Simulation summary

With PBEsol on r2SCAN+rVV10 geometries, we obtain for a free-standing (210) film of 5 cation layers cut from antipolar orthorhombic (Pbca) HfO2 (indexed on a 10.0 × 5.2 × 5.0 Å cell, bare) (remark: not checked against measurements) a surface energy σ (mean of both faces) of 1.79 J m⁻², an energy difference E − E_m (m: bulk monoclinic P21/c phase) of 855.1 meV per cation, a bulk energy difference ΔE, parent phase minus monoclinic (P21/c) phase of 42.3 meV per cation and an unsigned vacuum potential jump ΔV_vac between opposite faces of 0.10 eV.

With r2SCAN on r2SCAN+rVV10 geometries, we obtain for a free-standing (010) film of 6 cation layers cut from polar orthorhombic (Pca21) ZrO2 (polar axis c, 1×2 cell, bare) (remark: not checked against measurements) a surface energy σ (mean of both faces) of 1.82 J m⁻², an energy difference E − E_m (m: bulk monoclinic P21/c phase) of 559.0 meV per cation, a bulk energy difference ΔE, parent phase minus monoclinic (P21/c) phase of 50.0 meV per cation and an unsigned vacuum potential jump ΔV_vac between opposite faces of 0.72 eV.

With r2SCAN on r2SCAN+rVV10 geometries, we obtain for an isolated slab with 2 metal-atom layers built from bulk P21/c Hf0.5Zr0.5O2 in the (111) orientation (alternating Hf/Zr layers, coverage of 4 H2O per 49 Å² surface cell on each side) (remark: the same calculation in r2SCAN+rVV10 missed its lab check) a surface energy σ (mean of both faces, relative to the crystal and free H2O at 0 K) of -0.20 J m⁻² and an average adsorption energy E_ads per H2O molecule, referenced to the clean slab (negative if favourable) of -1.205 eV.